1. Li2H (P-3m1): r²SCAN width of the clear window above the lowest plasmon 0.28 eV, width of the hyperbolic range of photon energy 0.73 eV, chroma C* 58, lightness L* 81, redness a* -13, yellowness b* 56
2. rutile TaO2 (P42/mnm): r²SCAN width of the clear window above the lowest plasmon 0.94 eV, width of the hyperbolic range of photon energy 1.93 eV, chroma C* 1, lightness L* 67, redness a* 0.00, yellowness b* 0.00
3. NaZn2Bi2 (I4/mmm): r2SCAN+rVV10 width of the clear window above the lowest plasmon 0.00 eV, width of the hyperbolic range of photon energy 1.27 eV, chroma C* 19, lightness L* 61, redness a* 0.00, yellowness b* -19
4. Cs2Ag3BH4 (P3): r2SCAN+rVV10 width of the clear window above the lowest plasmon 0.30 eV, width of the hyperbolic range of photon energy 1.32 eV, chroma C* 30, lightness L* 79, redness a* -8, yellowness b* 29
5. RbPt2B2 (C2/m): r²SCAN width of the clear window above the lowest plasmon 1.24 eV, width of the hyperbolic range of photon energy 0.93 eV, chroma C* 9, lightness L* 51, redness a* -1, yellowness b* -9
6. RbPdH2 (P4/mmm): r2SCAN+rVV10 width of the clear window above the lowest plasmon 0.00 eV, width of the hyperbolic range of photon energy 1.46 eV, chroma C* 35, lightness L* 61, redness a* 34, yellowness b* -8
7. Li2ZnIn (F-43m): r2SCAN+rVV10 width of the clear window above the lowest plasmon 0.21 eV, width of the hyperbolic range of photon energy 0.00 eV, chroma C* 54, lightness L* 57, redness a* 48, yellowness b* -26
8. Li15Cu8Si8 (R-3m): r²SCAN width of the clear window above the lowest plasmon 0.21 eV, width of the hyperbolic range of photon energy 0.00 eV, chroma C* 57, lightness L* 64, redness a* 54, yellowness b* 17
9. RbCu2S2 (Pnnm): r²SCAN width of the clear window above the lowest plasmon 1.56 eV, width of the hyperbolic range of photon energy 1.58 eV, chroma C* 39, lightness L* 44, redness a* 32, yellowness b* 21
10. Ba2PbSbO6 (Fm-3m): r²SCAN width of the clear window above the lowest plasmon 1.36 eV, width of the hyperbolic range of photon energy 0.00 eV, chroma C* 14, lightness L* 41, redness a* -1, yellowness b* -14
11. PdBr2F (Immm): r²SCAN width of the clear window above the lowest plasmon 3.59 eV, width of the hyperbolic range of photon energy 0.88 eV, chroma C* 4, lightness L* 74, redness a* -4, yellowness b* 2
12. BiO2 (P42/mnm): r²SCAN width of the clear window above the lowest plasmon 0.77 eV, width of the hyperbolic range of photon energy 0.00 eV, chroma C* 18, lightness L* 43, redness a* -5, yellowness b* -17
13. Ti2Si2N5 (P-3m1): r2SCAN+rVV10 width of the clear window above the lowest plasmon 0.00 eV, width of the hyperbolic range of photon energy 0.84 eV, chroma C* 18, lightness L* 56, redness a* 10, yellowness b* 15
14. NaHg (I4/mmm): r²SCAN width of the clear window above the lowest plasmon 0.00 eV, width of the hyperbolic range of photon energy 0.01 eV, chroma C* 30, lightness L* 83, redness a* 22, yellowness b* 21
15. LiCu3S8 (C2/m): r²SCAN width of the clear window above the lowest plasmon 0.34 eV, width of the hyperbolic range of photon energy 0.04 eV, chroma C* 38, lightness L* 51, redness a* 36, yellowness b* 11
16. PdAuAl4 (P4/mmm): r²SCAN width of the clear window above the lowest plasmon 0.00 eV, width of the hyperbolic range of photon energy 0.00 eV, chroma C* 60, lightness L* 89, redness a* -2, yellowness b* 60